Simulation summary

cubic KI(110)/cubic InP(110) by r2SCAN+rVV10 => interface separation energy 0.33 J/m², shortest interatomic distance across the interface 3.05 Å, interface dipole barrier -1.51 eV
TiCu/GaAs(100) contact by r2SCAN with HSE06 band edges (remark: this method failed its lab check) => electron barrier height 0.54 eV, hole barrier height 0.69 eV